Simulation summary

crystal & space group & case & method & remark & result \\
\hline
haydeeite (MgH6Cu3O6Cl2) & - & neutral point defect Mg(Cu), 36 atoms per supercell & DFT-HSE06 & doubtful & calculated largest energy gap near the Fermi level 3.699 eV \\
trigonal ZnHfN2 & P3m1 & - & DFT-PBEsol & - & V/N 11.9 Å³/atom \\